Computed values

According to r²SCAN+rVV10, NpK3Rb2S6 (C2/m, #12) has a zz component of the Rb electric-field-gradient tensor in its principal axis system of 4.51 ×10²¹ V/m², a (V_xx − V_yy)/V_zz at the Rb site of 0.07, a Rb quadrupolar coupling magnitude of 14.5 MHz and a Rb NQR frequency ν_NQR (highest line) of 7.28 MHz.
At the r²SCAN+U+rVV10 level, GaMnIBr4 (P-1, #2) shows a zz component of the Mn electric-field-gradient tensor in its principal axis system of 3.12 ×10²¹ V/m², a (V_xx − V_yy)/V_zz at the Mn site of 0.90, a Mn quadrupolar coupling magnitude of 24.9 MHz, a Mn NQR frequency ν_NQR (highest line) of 6.69 MHz, a zz component of the Ga electric-field-gradient tensor in its principal axis system of 2.97 ×10²¹ V/m² and a (V_xx − V_yy)/V_zz at the Ga site of 0.35.